Simulation summary

tetragonal YSb₂O₄Cl [P4/mmm] / MGGAC / electron effective mass m* 0.29 m_e
SrCdSCl2 [P2/m] / TASK / electron effective mass m* 0.43 m_e
Mn3WO6 [R-3], -1.5% uniaxial strain along [11-20], other dimensions held / DFT-PBEsol (remark: not the ground state; doubtful: the gap is so narrow that the bands may be inverted) / hole eff. mass (directional harmonic avg.) 1.830 m_e
orthorhombic Na₄KI₅ [Immm] / HISS+SOC / calculated band gap 4.6 eV
tetragonal Au₂NiMg₃ [P4/mmm] / DFT (LDA) / calculated band gap 0.0 eV
AlSe, ultrathin sheet, +2% biaxial strain in its plane / rev-vdW-DF2 / elastic strain energy 7.032 meV atom⁻¹ / average in-plane stress σ2D (+ tensile, − compressive) 1.749 N/m
Pt2Ni9Ge [I4/mmm], I4/mmm order with 67% unlike pairs / SevenNet-l3i5 (machine-learned potential) / G_VRH 69.61 GPa / modulus of elasticity (Hill average) 187.7 GPa / ω_max(Γ) of the simulation cell 273.2 cm^-1 / relative energy vs. P4/mmm ordering 9.778 meV atom⁻¹ / Poisson's ratio (Voigt–Reuss–Hill average) 0.348 / longitudinal wave velocity of the polycrystalline aggregate 5.083 km s⁻¹
monoclinic Al₅NAs₂Sb₂ [Cm] / DFT-r2SCAN / shortest Sb–X distance (X in the first shell) 2.571 angstrom / maximum distance from Sb to its first-shell neighbors 2.659 angstrom